[HSE] FeCoTe4 (P2/m), sheet, 2 layers: theoretical band gap = 0.00 eV
[HSE] Be₂ZnHgS₄ (Pm): theoretical band gap = 2.63 eV